First-principles data

Task: estimate the r²SCAN result for Al at the Σ5 (310)[001] symmetric tilt grain boundary in fcc Rh (one solute atom per 0.91 nm²) (remark: not checked against measurements).
Answer: free-surface segregation energy from a substitutional site in bulk Rh (negative if bound) (solute at its most stable site on either fracture surface) -0.39 eV